Computed values

As substituting for Si at the Σ19 (331)[1-10] symmetric tilt grain boundary in diamond-cubic Si, charge 0e, solute coverage 1/0.97 nm⁻² by GGA-PBEsol (remark: not checked against measurements; a carrier is delocalized, so it depends on the cell's size) -> minimum segregation energy over all sites, relative to a substitutional site in bulk Si (negative if bound) -0.20 eV